Ag2S3 (Fdd2)
functional: MACE-MPA-0 (machine-learned potential)
formation energy: 0.04 eV per atom

BiCsF4 (C2)
functional: LDA
remark: doubtful
electron effective mass: 1.20 electron masses

Al2Au2CaSr (P-3m1)
functional: LDA
remark: doubtful: it includes the strain energy of another functional's geometry
formation energy: -0.64 eV per atom

Ca3NbFe2S9 (P-3m1)
functional: mBEEF
magnetic moment: 0.56 μB per atom